When Cu6FeGeS8 (F-43m) is calculated with DFT (r2SCAN) (remark: metallic, and in good metals electrons carry most of the heat), the B/G ratio is 2.99, the longitudinal sound velocity is 5.23 km s⁻¹, the v_t is 2.52 km s⁻¹, the mean sound velocity v_m is 2.83 km s⁻¹, the characteristic Debye temperature Θ is 322 K and the minimum phonon thermal conductivity is 0.84 W/(m K).